Calculations on the etch step (*N)3SiF + HCl(g) → (*N)2SiClF + *NH (HCl breaking the Si-N back bond) on amorphous Si3N4 with 4.3 NH2 and 4.3 NH per nm² (at the Si that starts bonded to F at 1.61, N at 1.74, N at 1.74 and N at 1.75 Å, whose 1.74 Å bond breaks, 1.16 nm² cell) with HSE06-D3(BJ)//r2SCAN+rVV10 (remark: r2SCAN+rVV10 missed its lab check on barriers; a higher saddle may lie on the way; its edge-sharing tetrahedra may be unusually reactive; one patch of a glass that a learned potential made; one site of one small amorphous model; the saddle covers only a later part of the step; the surface is metastable, as it has a lower form) yield an ETS (relative to separated reactants) of 1.25 eV.